Ra2ZrSnO6 in Fm-3m, Rb substituting for Ra, 1 in 8 by DFT (LDA) (remark: doubtful) → net spin moment of the cell 0.994 μB
Rb2PdP2 in Cmcm, No. 63, neutral P_i center, cell size N_atoms = 30 by DFT (r2SCAN) → net spin moment of the cell 1 μB, largest spin moment on one atom 0.224 μB
Al3As2Sb in Pm, No. 6, neutral Va_Sb center (site 1 of 2), cell size N_atoms = 48 by mTASK → net spin moment of the cell 1.02 μB, largest spin moment on one atom 0.178 μB
Ca2VMnO7 in Cm, neutral O vacancy (site 1 of 5), 33-atom cell by r2SCAN+rVV10 → net spin moment of the cell 8 μB, largest spin moment on one atom 2.355 μB